{"compound": "zinc-blende gallium monophosphide", "system": "Br_{P}", "method": "r²SCAN", "unpaired electrons (charge +2)": 0.0, "unpaired electrons (charge +1)": 1, "unpaired electrons (charge 0)": 0.0, "local moment on the Br atom (charge +1, in its PAW sphere) [μB]": 0.03}